DFT results

B2GP-PLYP-D3(BJ)//ωB97X-D3(BJ) run on dissociative electron ionisation of an isolated TaHCl₂ molecule into TaHCl⁺, atomic chlorine and 2 outgoing electrons (remark: not checked against measurements) finished: thermochemical threshold energy at 0 K = 12.73 eV
PBE0-D3(BJ)//ωB97X-D3(BJ) run on gas-phase dissociative electron attachment e⁻ + Rh(acac)(CO) → Rh(CO)⁻ + acac, acac: acetylacetonato (remark: not checked against measurements) finished: thermochemical threshold energy at 0 K = 2.24 eV
B2GP-PLYP-D3(BJ)//ωB97X-D3(BJ) run on gas-phase dissociative ionization e⁻ + MgMe(NH2) → Mg(NH2) + CH3⁺ + 2 e⁻ (remark: not checked against measurements) finished: thermochemical threshold energy at 0 K = 12.44 eV
ωB97M-V//ωB97X-D3(BJ) run on dissociative (e,2e) reaction of gas-phase HfH₂Cl leading to neutral HfH₂ and the Cl⁺ ion (remark: not checked against measurements; spin-contaminated) finished: thermochemical threshold energy at 0 K = 18.38 eV
CCSD(T)//ωB97X-D3(BJ) run on the gas-phase ion-pair formation e⁻ + AsH2 → AsH⁺ + H⁻ + e⁻ (remark: not checked against measurements) finished: thermochemical threshold energy at 0 K = 11.72 eV
CCSD(T)//ωB97X-D3(BJ) run on gas-phase dissociative electron attachment e⁻ + BF3(OMe2) → BF2(OMe2)⁻ (as loosely held pieces) + F (remark: not checked against measurements) finished: thermochemical threshold energy at 0 K = 6.54 eV
r2SCAN-D4//ωB97X-D3(BJ) run on I-loss channel forming CoI₂⁻ in DEA to gaseous CoI₃ (remark: not checked against measurements) finished: thermochemical threshold energy at 0 K = -1.17 eV
B2GP-PLYP-D3(BJ)//ωB97X-D3(BJ) run on gas-phase ion-pair formation e⁻ + ZrCpH → ZrCp⁺ + H⁻ + e⁻ (remark: not checked against measurements) finished: thermochemical threshold energy at 0 K = 8.06 eV
r2SCAN-D4//ωB97X-D3(BJ) run on the gas-phase dissociative ionization e⁻ + HfMeF3 → HfF3 + CH3⁺ + 2 e⁻ (remark: not checked against measurements) finished: thermochemical threshold energy at 0 K = 13.40 eV
ωB97M-V//ωB97X-D3(BJ) run on gas-phase dissociative ionization e⁻ + Sb(vinyl)3 → Sb(vinyl)2 + C2H3⁺ + 2 e⁻ (remark: not checked against measurements) finished: thermochemical threshold energy at 0 K = 11.15 eV
PBE0-D3(BJ)//ωB97X-D3(BJ) run on polar dissociation of an isolated WHF₅ molecule to WF₅⁺ and H⁻ by electron impact (remark: not checked against measurements) finished: thermochemical threshold energy at 0 K = 10.39 eV
B2GP-PLYP-D3(BJ)//ωB97X-D3(BJ) run on gas-phase dissociative electron attachment e⁻ + Si(SiMe3)Cl3 → Si(SiMe3)Cl2⁻ + Cl (remark: not checked against measurements) finished: thermochemical threshold energy at 0 K = 2.46 eV
B2GP-PLYP-D3(BJ)//ωB97X-D3(BJ) run on gas-phase dissociative ionization e⁻ + Rh(NH2)(chd) → Rh(chd)⁺ + NH2 + 2 e⁻, chd: 1,3-cyclohexadiene (remark: not checked against measurements) finished: thermochemical threshold energy at 0 K = 9.38 eV
r2SCAN-D4//ωB97X-D3(BJ) run on SeH(g) + e⁻ → Se⁻(g) + H(g) (remark: not checked against measurements) finished: thermochemical threshold energy at 0 K = 1.20 eV
PBE0-D3(BJ)//ωB97X-D3(BJ) run on gas-phase dissociative electron attachment e⁻ + MoO2Cl(OEt) → MoO2(OEt)⁻ + Cl (remark: not checked against measurements) finished: thermochemical threshold energy at 0 K = 2.61 eV
ωB97M-V//ωB97X-D3(BJ) run on the gas-phase dissociative electron attachment e⁻ + C3F6 → CF3CFCF⁻ + F, parent molecule: hexafluoropropene (remark: not checked against measurements) finished: thermochemical threshold energy at 0 K = 2.63 eV
ωB97M-V//ωB97X-D3(BJ) run on the gas-phase dissociative ionization e⁻ + B(NH2)3 → B(NH2)2 + NH2⁺ + 2 e⁻ (remark: not checked against measurements) finished: thermochemical threshold energy at 0 K = 16.53 eV
r2SCAN-D4//ωB97X-D3(BJ) run on dissociative electron ionisation of an isolated AsO₂I molecule into AsOI⁺, atomic oxygen and 2 outgoing electrons (remark: not checked against measurements) finished: thermochemical threshold energy at 0 K = 12.69 eV
ωB97M-V//ωB97X-D3(BJ) run on Br-loss channel forming WCl₃⁻ in DEA to gaseous WCl₃Br (remark: not checked against measurements) finished: thermochemical threshold energy at 0 K = 1.26 eV
r2SCAN-D4//ωB97X-D3(BJ) run on gas-phase DEA pathway from HfCl₃(OH) to the fragment anion OH⁻ and its neutral counterpart HfCl₃ (remark: not checked against measurements) finished: thermochemical threshold energy at 0 K = 4.06 eV
PBE0-D3(BJ)//ωB97X-D3(BJ) run on gas-phase ion-pair formation e⁻ + SnMe(CF3) → SnMe⁺ + CF3⁻ + e⁻ (remark: not checked against measurements) finished: thermochemical threshold energy at 0 K = 7.61 eV
B2GP-PLYP-D3(BJ)//ωB97X-D3(BJ) run on gas-phase dissociative ionization e⁻ + AlPhCl2 → AlCl2 + Ph⁺ + 2 e⁻ (remark: not checked against measurements) finished: thermochemical threshold energy at 0 K = 12.24 eV
PBE0-D3(BJ)//ωB97X-D3(BJ) run on gas-phase EI fragmentation pathway W(CO)₅(N₂) + e⁻ → [W(CO)₅]⁺ + N₂ + 2e⁻ (remark: not checked against measurements) finished: thermochemical threshold energy at 0 K = 9.42 eV
ωB97M-V//ωB97X-D3(BJ) run on gas-phase dissociative ionization e⁻ + Zr(OMe)4 → Zr(OMe)3 + OCH3⁺ (rearranged) + 2 e⁻ (remark: not checked against measurements) finished: thermochemical threshold energy at 0 K = 11.99 eV
CCSD(T)//ωB97X-D3(BJ) run on Br-loss channel forming FeBr⁻ in DEA to gaseous FeBr₂ (remark: not checked against measurements) finished: thermochemical threshold energy at 0 K = 2.36 eV
r2SCAN-D4//ωB97X-D3(BJ) run on dissociative (e,2e) reaction of gas-phase H₃PO₄ leading to neutral HOPO₂OH and the H⁺ ion, parent molecule: phosphoric acid (remark: not checked against measurements) finished: thermochemical threshold energy at 0 K = 18.00 eV
CCSD(T)//ωB97X-D3(BJ) run on gas-phase DEA reaction IrOBr₃ + e⁻ → IrOBr₂ + Br⁻ (remark: not checked against measurements; some of this molecule's thresholds have a large triples correction) finished: thermochemical threshold energy at 0 K = -1.50 eV
CCSD(T)//ωB97X-D3(BJ) run on gas-phase dissociative electron attachment e⁻ + NMe2Pr → CH2NMe2⁻ + C2H5, parent molecule: N,N-dimethylpropylamine (remark: not checked against measurements) finished: thermochemical threshold energy at 0 K = 3.61 eV
B2GP-PLYP-D3(BJ)//ωB97X-D3(BJ) run on gas-phase dissociative ionization e⁻ + ZrCl2(OtBu) → ZrCl(OtBu)⁺ + Cl + 2 e⁻ (remark: not checked against measurements) finished: thermochemical threshold energy at 0 K = 11.63 eV
ωB97M-V//ωB97X-D3(BJ) run on the gas-phase ion-pair formation e⁻ + HfBr3 → HfBr2⁺ + Br⁻ + e⁻ (remark: not checked against measurements) finished: thermochemical threshold energy at 0 K = 8.62 eV
CCSD(T)//ωB97X-D3(BJ) run on dissociative (e,2e) reaction of gas-phase CF₃CF₂CH₃ leading to neutral CF₃CF₂CH₂ and the H⁺ ion, parent molecule: 1,1,1,2,2-pentafluoropropane finished: thermochemical threshold energy at 0 K = 18.07 eV
PBE0-D3(BJ)//ωB97X-D3(BJ) run on the gas-phase ion-pair formation e⁻ + PdCp(allyl) → PdCp⁺ + allyl⁻ + e⁻ (remark: not checked against measurements) finished: thermochemical threshold energy at 0 K = 9.35 eV